Compound & Space group & Case & Method & Remark & Electron affinity [eV] & lab value \\
\hline
cassiterite (SnO$_2$) & - & (001) surface, 4.8 Å film & HSE06@PBE & - & 5.56 & SnO2 (P42/mnm): electron affinity = 5 eV \\
Ga1 Te1 & - & 2D sheet & r²SCAN & - & 3.70 & - \\
huanzalaite (MgWO$_4$) & - & (010) surface, 5.8 Å film & r²SCAN & - & 3.03 & - \\
Pt1 S1 Te1 & - & 2D sheet & r²SCAN & doubtful & 5.49 & - \\
beta-Ag2Te & P21/c & (010) surface, 6.6 Å film & r²SCAN & - & 4.31 & - \\
(001) Ag1 S3 Ta1 surface & Pnma & 18.4 Å film & HSE06@PBE & - & 4.86 & - \\
(100) ordered In$_{0.5}$Ga$_{0.5}$P surface & Pmn2$_1$ & 10.0 Å film & HSE06@PBE & - & 3.98 & - \\
In3GaS4 & - & sheet & r2SCAN+D4 & doubtful & 4.29 & - \\